CH3 adsorbed on Ru(0001) precovered with 1.3 PhEt per nm², 1.59 nm² cell, PhEt: ethylbenzene by optB88-vdW//rev-vdW-DF2 (remark: the same calculation in rev-vdW-DF2 missed its lab check on clean surfaces; the clean surface's cell may differ in width) -> change in adsorption energy relative to the clean surface (positive = weaker binding) 0.16 eV
AlH3(N(CH3)3) adsorbed on Mo(110) precovered with 5.3 Br per nm², 1.12 nm² cell by RPBE//rev-vdW-DF2 (remark: the same calculation in rev-vdW-DF2 missed its lab check on clean surfaces; the layer rearranges into a higher form than its reference, and a lower one may exist; it may split as it lands; an adsorbed state may be short-lived) -> change in adsorption energy relative to the clean surface (positive = weaker binding) 1.07 eV